BEEF-vdW on rescaled rev-vdW-DF2 geometries gives Ag in place of one Si atom in the top plane of the Ru/Si-terminated CsCl-type RuSi(110) surface (remark: the same calculation in rev-vdW-DF2 missed its lab check on pure metals) an E_f(Ag_Si) with respect to solid Ag and Si of 1.29 eV and an energy of the impurity at this site relative to the same kind of site 4.2 Å deep (negative means more stable here) of -1.65 eV.
PBE0-D3(BJ)//ωB97X-D3(BJ) predicts that the gas-phase electron-impact dissociative ionization e + HfHF2 → HfHF⁺ + F + 2e (remark: not checked against measurements) has a thermodynamic threshold energy at 0 K of 14.09 eV.
r2SCAN+rVV10//rev-vdW-DF2 predicts that the reaction SiN(CH3)2* → N(CH3)2* + Si* on Mo(321) (remark: the same calculation in rev-vdW-DF2 missed its lab check) has a transition-state energy relative to the adsorbed reactant of 0.58 eV.
transition-state theory on ωB97M-V//r2SCAN+rVV10 gives the reaction GaCH3(g) + H* → GaH(CH3)* (insertion in a surface bond) at a surface Al atom on H/AlN(0001) (H coverage of 3/4 monolayer, surface supercell of 1.00 nm²) (remark: not checked against measurements; the saddle may be that of another motion) a log10 of the rate in s⁻¹ per unoccupied site for gas-phase reactant at 1 Torr crossing the barrier at 1600 °C of 4.3, a lg(k/s⁻¹), adsorbed state → TS, at 1100 °C of 7.1, a lg(k/s⁻¹), adsorbed state → TS, at 1350 °C of 8.0 and a lg(k/s⁻¹), adsorbed state → TS, at 1600 °C of 8.6.
r2SCAN with a full core hole gives an O atom (neighbours Ga at 1.89 Å (which has 4 O), In at 2.10 Å (5 O), In at 2.11 Å (6 O)) in InGaZnO4 (amorphous, low density, 5.53 g/cm³) (quenched sample no. 2, free of defects, convolved with a 1 eV broadening function, energies calibrated on the observed peak of ZnO) (remark: such values missed their lab check; a learned potential made the glass) an O K-edge XANES onset energy at σ = 0.25 Mb of 531.92 eV, an O K-edge XAS intensity-weighted average energy (IWAE, 528–548 eV) of 538.31 eV, an O K-edge XAS peak position (1st of 3 peaks) of 533.4 eV, an O K-edge absorption peak energy (2nd of 3 peaks) of 536.9 eV and an O K-edge XAS peak energy E_peak (3rd of 3) of 539.4 eV.
r2SCAN+rVV10 predicts that scandium-doped HfO2, monoclinic P21/c polymorph, 6.25% cation-site substitution, 1.56% of O sites vacant as compensation (in-plane cell vectors of the polar phase's (001) plane scaled by +2% biaxial strain, own orientation of lowest energy, one special quasi-random Hf30Sc2O63 cell) has an average Bader charge of Sc of 2.11 e, an average Bader charge of Hf of 2.72 e and an average Bader charge of O of -1.36 e.
LDA predicts that strontium-doped Hf0.5Zr0.5O2 in the polar Pca2_1 phase, Sr on 3.12% of cation sites with compensating V_O on 1.56% of O sites (ε_biax = +2%, (111) film, one Zr16Hf15SrO63 SQS, monodomain, axes: 1 long, 3 along P (P = 0 in fluorite)) (remark: not checked against measurements) has an e33 of -1.35 C/m², an e31 of -1.30 C/m², an e32 of -1.64 C/m², an e15 of -0.22 C/m² and an e24 of 0.74 C/m².
r²SCAN predicts that crystalline silicon (Fd-3m) with 2.3×10²⁰ cm⁻³ of aluminum impurities occupying 0.463% of the lattice sites (periodic arrangement of neutral dopant atoms, cell size and shape as in the undoped r2SCAN bulk) has a mean Δa/a_0 (free cell) of 0.041 % and a solute lattice expansion coefficient (linear strain per solute number density) of 1.77 Å³.
rev-vdW-DF2 predicts that the reaction acac* → CH3C(O)CHC(CH2)O* + H* on Si-terminated IrSi(011) (axes b < a < c) (acac: acetylacetonate) (remark: this method missed its lab check) has a transition-state energy relative to the adsorbed reactant of 0.46 eV.
RPBE//rev-vdW-DF2 predicts that CH3NH2* dissociation into CH3* and NH2* on the Ni/Si-terminated NiSi(111) surface (remark: not checked against measurements) has a ΔE_r (each adsorbed species calculated separately) of -1.11 eV.
transition-state theory on optB88-vdW//r2SCAN+rVV10 gives the reaction RuO4 → RuO3* + O* at a full inhibitor layer of CF3COOH (bound by CF3COOH → C2O2F3* + ½ H2; 6.3 per nm²) on clean Ru(0001) (surface cell area 1.57 nm², p = 10 Pa) (remark: not checked against measurements; from a constrained structure, not a true saddle; the inhibitors move aside, over an unknown barrier; the rate leaves out the wait in a deeper state, so may be far too fast; the top may be a constrained point on the way into the layer; with estimated vibrations) an Arrhenius activation energy of the reaction from the adsorbed state at 250 °C of 3.04 eV, a log10 k_fwd (k_fwd in s⁻¹, adsorbed reactant) at 250 °C of -17.2, a log10(k_rev/s⁻¹) at 250 °C of -32.5 and a log10 of the reaction probability per impingement at T = 250 °C of -30.6.
B2GP-PLYP-D3(BJ)//ωB97X-D3(BJ) gives the gas-phase dissociative ionization e⁻ + BCl2(OEt) → BCl2⁺ + OEt + 2 e⁻ (remark: not checked against measurements; a structure keeps a stray imaginary mode) a thermodynamic threshold energy at 0 K of 13.11 eV.
r2SCAN-D4//ωB97X-D3(BJ) predicts that the electron-induced dipolar dissociation of gaseous CF2Br2 into Br⁻ and CF2Br⁺ (remark: not checked against measurements) has a thermodynamic threshold energy at 0 K of 7.74 eV.
r2SCAN-D4//ωB97X-D3(BJ) gives the gas-phase DEA channel BH(AsH3) + e⁻ → BH⁻ + AsH3 (remark: not checked against measurements; a ground state's spin is unsure; a species has a lower, rearranged form; the neutral has a lower form) a thermodynamic threshold energy at 0 K of 0.52 eV.
transition-state theory on rev-vdW-DF2 with r2SCAN+rVV10's prefactor predicts that an isolated Co adatom on H-terminated Si(100)-(2×1) (one H per dimer atom) (remark: the same calculation in r2SCAN+rVV10 missed its lab check on barriers; it lies within the top layers, so is no ordinary adatom) has a per-path rate constant for hopping in the lowest-barrier direction at 25 °C of 2e-10 s⁻¹, a per-path rate constant for hopping in the lowest-barrier direction at 100 °C of 8e-06 s⁻¹, a per-path rate constant for hopping in the lowest-barrier direction at 250 °C of 1.4 s⁻¹ and a per-path rate constant for hopping in the lowest-barrier direction at 400 °C of 1100 s⁻¹.
one-shot HSE06 on r2SCAN+rVV10 orbitals and geometries gives a free-standing (100) film of 6 cation layers cut from body-centred tetragonal (P42/mnm) GaN (indexing cell: 5.5 × 5.5 × 3.2 Å, adsorbates: none) (remark: not checked against measurements; the k-mesh can miss a band edge) a two-surface average ionization energy (IE) of 6.39 eV, a depth of the conduction band minimum below the vacuum level, averaged over both faces of 3.29 eV and a calculated VBM–CBM gap (counting any surface states) of 3.10 eV.
r2SCAN with HSE06 band edges + a hydrogenic model with r2SCAN's band mass gives Si on O's site in anatase TiO2 (I41/amd) (remark: a charge may not be stable; the host's gap is unsure) a transition level (3+/4+) above E_v of 3.56 eV and a transition level (3+/4+) below E_c of 0.07 eV.
ωB97M-V//ωB97X-D3(BJ) predicts that gaseous FeCpCl(CO)⁺ (cation of: carbonylchloro(cyclopentadienyl)iron) has a multiplicity of the electronic ground state of 4.
harmonic transition-state theory on RPBE//rev-vdW-DF2 gives the surface reaction CH3CC_ads → CH2CC_ads + H_ads on CoAl(110), Al/Co termination a log10 k_fwd (s⁻¹) at 200 °C of 1.6, a log10 k_fwd (s⁻¹) at 300 °C of 3.5, a log10 k_fwd (s⁻¹) at 400 °C of 4.8 and a log₁₀(k_−1/s⁻¹), reverse step, per site with θ = 1 for each reacting adsorbate, T = 300 °C of 3.9.
rev-vdW-DF2 predicts that MoONCl3(ad) → MoOCl3(ad) + N(ad) on β-Mo2N(001) (Mo/N-terminated) (remark: this method puts whole depositions too far uphill) has a ΔE_r (each adsorbed species calculated separately) of -1.37 eV.
r2SCAN+rVV10 gives the reaction HfI2* + 2 Cl* → Hf vacancy + HfCl2I2(g) at a top Hf atom (originally bonded to 4 O and 3 Cl) on chlorinated m-HfO2(-111), Cl areal density 9.2 × 10¹⁴ cm⁻² (1.31 nm² slab cell) (remark: not checked against measurements; includes the strain of a crowded layer; may include a rearrangement of the surface) an E_des of the etch product of 1.48 eV.
optB88-vdW//rev-vdW-DF2 predicts that N2 on Ni(111) (remark: the same calculation in rev-vdW-DF2 missed its lab check on binding energies) has an adsorption free energy in the harmonic approximation at 200 °C and 10 Pa of 0.55 eV, an adsorption free energy in the harmonic approximation at 300 °C and 10 Pa of 0.76 eV and an adsorption free energy in the harmonic approximation at 400 °C and 10 Pa of 0.98 eV.
PBEsol gives the band of the N-H stretch of weakly hydrogen-bonded NH2 bonded to Hf and Si (the lower in wavenumber of 2 such; one mode per cell) at the reacting site after the step N-HfCl3* + NH3 → N-HfCl2(NH2)* + HCl (earlier: HfCl4 binds at N-H and loses Cl as HCl) on β-Si3N4(0001) with 6.0 NH2/nm² and 6.0 NH/nm² (1.5 nm² per periodic cell) (remark: not checked against measurements; the product may have lower forms) an I_IR per cell (E ⊥ surface) of 40 km/mol.
LAK on r2SCAN geometries gives an O atom (bonded to 1 In, 1 Ga and 1 Zn; 3.94 Å from the defect) at interstitial H (charge -1; as a hydroxyl; nearest metals Zn at 2.3 Å, Zn at 2.4 Å, Ga at 2.5 Å, In at 2.7 Å and In at 3.0 Å) in amorphous InGaZnO_x (In/Ga/Zn molar ratio 1/2/1) (remark: such values missed their lab check; a learned potential made the glass; metals trap two of the electrons, and in HSE06 such forms are almost never as stable as charge +1) an electric quadrupole coupling constant C_Q of the O-17 nucleus of 3.92 MHz.
r2SCAN-D4//rev-vdW-DF2 predicts that Hf(C5H5)2Cl2(s) (hypothetical molecular crystal, P-1, primitive cell containing 4 f.u., structure prototype: the Zr analog) (remark: the same calculation in rev-vdW-DF2 missed its lab check on differences between like compounds; melting and decomposition are ignored; this method overstates metal-organics' vapor pressures, on average over tenfold) has a log10 of the 25 °C saturation vapor pressure in Pa of -0.4, a log10 of the 100 °C saturation vapor pressure in Pa of 2.8, a log10 of the 150 °C saturation vapor pressure in Pa of 4.3, a log10 of the 200 °C saturation vapor pressure in Pa of 5.5 and a temperature at which the vapour pressure of the solid reaches 1 Torr of 354 K.
scalar-relativistic r2SCAN predicts that an isolated pair of neutral Mo and Hf atoms (lowest electronic state found) has an energy spacing of the two most stable electronic configurations identified at an interatomic distance of 0.35 Å of 0.01 eV, an energy spacing of the two most stable electronic configurations identified at an interatomic distance of 0.4 Å of 0.34 eV, an energy spacing of the two most stable electronic configurations identified at an interatomic distance of 1.5 Å of 0.65 eV, an energy spacing of the two most stable electronic configurations identified at an interatomic distance of 1.6 Å of 0.06 eV, an energy spacing of the two most stable electronic configurations identified at an interatomic distance of 1.8 Å of 0.33 eV and an energy spacing of the two most stable electronic configurations identified at an interatomic distance of 2 Å of 0.56 eV.
rev-vdW-DF2 predicts that the reaction AlH2(iPr-amd)* → AlH2* + iPr-amd* on Al-terminated θ-CuAl2(001) (iPr-amd: N,N'-diisopropylacetamidinate) (remark: the barrier may be too low, as DFT didn't follow the whole path; DFT didn't follow the whole path) has a length of the breaking Al-N bond in the transition state of 2.60 Å, a modulus of the imaginary harmonic frequency of the transition structure on a rigid slab of 63 cm^-1 and a zero-point energy contribution to the forward activation barrier of 0.02 eV.
ωB97M-V//r2SCAN+rVV10 predicts that MgCp2 adsorbed on α-cristobalite SiO2(101) with 4.9 Si-CH3 per nm² (coverage 0.61 per nm², intact) (remark: not checked against measurements) has an electronic adsorption energy ΔE_ads, exothermic negative of -0.60 eV.
r2SCAN on r2SCAN+rVV10 geometries predicts that the reaction Si-H + H2O → Si-OH + H2 of one molecule with one Si-H bond in hydrogenated amorphous silicon nitride (SiN:H) with 20% H (modelled as Si44N62H26) (at one 1.48 Å bond picked as typical, with the attacked Si bonded to H at 1.48, N at 1.73, N at 1.74 and N at 1.81 Å, and the leaving H to 1 Si) (remark: not checked against measurements; the glass is a bond-switching model) has a pre-reaction complex (PRC) formation energy from the free gas molecule and the empty glass host of -0.47 eV.
r2SCAN+rVV10 on rescaled PBEsol geometries predicts that tungsten as a solute on the (111) face of cubic Cu (No. 225) (vicinal (332) face without reconstruction, 11.7 Å terraces separated by close-packed B ledges (triangular microfacets), one W solute per 7.6 Å of ledge, incorporated in place of an edge Cu atom) has a W site moment, m(W) of 1.6 μB.
PBEsol gives random substitution of aluminum by zirconium in cubic Al3Zr (No. 221) (5.8 defects per 100 lattice sites, i.e. 8% of the Al sublattice) a r.m.s. atomic displacement √⟨u²⟩ relative to the lattice sites of 0.06 Å and a largest principal strain against the perfect crystal at equal volume (in any cell, uncertain by up to 2 points) of 0.2 %.
rev-vdW-DF2 gives monoclinic Nb12O29 (No. 12) (remark: not checked against measurements; has imaginary modes; open d shells are described poorly without a U) a harmonic-phonon reaction free energy for formation from solid Nb and O2 gas (200 °C, 1 bar) of -2.462 eV/atom, a harmonic-phonon reaction free energy for formation from solid Nb and O2 gas (300 °C, 1 bar) of -2.398 eV/atom and a harmonic-phonon reaction free energy for formation from solid Nb and O2 gas (400 °C, 1 bar) of -2.335 eV/atom.